First-principles data

BaKSb (P6<sub>3</sub>/mmc, no. 194) was studied in DFT (PBEsol), where its mean atomic volume equals 37.4 Å³ per atom.
Y2Pt3RhAl2 (P3m1) was studied in r2SCAN+rVV10, where its mean atomic volume equals 18.2 Å³ per atom.
Sn6As5P (Cm) was studied in r2SCAN+rVV10, where its mean atomic volume equals 27.5 Å³ per atom.
Within r2SCAN meta-GGA, InTlThF<sub>6</sub> (P-6, no. 174) (biaxially strained by +3% in the (0001) plane) is found to have a mean atomic volume of 18.2 Å³ per atom.
Cu<sub>3</sub>HfS<sub>4</sub> (I-42m, no. 121) was studied in PET-MAD-S 1.6 (machine-learned potential), where its mean atomic volume equals 19.0 Å³ per atom.
Within HSE06 hybrid DFT, antiperovskite SnSr<sub>3</sub>O (Pm-3m, no. 221) (biaxially strained by +1.2% in the (001) plane) (remark: doubtful: the result may have an error that comes from the set-up or the analysis) is found to have a mean atomic volume of 27.8 Å³ per atom.
PbCu<sub>2</sub>Y (Fm-3m, no. 225) was studied in DFT-LDA, where its mean atomic volume equals 17.8 Å³ per atom.
Within r2SCAN meta-GGA, In2Ga2PSb3 (P3m1) is found to have a mean atomic volume of 29.8 Å³ per atom.
Hg<sub>3</sub>Mg<sub>2</sub>Se<sub>3</sub>Te<sub>2</sub> (R3m, no. 160) (biaxially strained by -3% in the (0001) plane) was studied in r2SCAN meta-GGA, where its mean atomic volume equals 29.7 Å³ per atom.
Within MACE-MPA-0 (machine-learned potential), zinc-blende MnN (F-43m, no. 216) is found to have a mean atomic volume of 9.9 Å³ per atom.
ordered PbSe<sub>0.2</sub>Te<sub>0.8</sub> (C2/m, no. 12) (biaxially strained by +2% in the (010) plane) was studied in HSE06 hybrid DFT, where its mean atomic volume equals 34.4 Å³ per atom.
Within r2SCAN meta-GGA, AuAgCa<sub>2</sub>P<sub>2</sub> (C2/m, no. 12) is found to have a mean atomic volume of 20.8 Å³ per atom.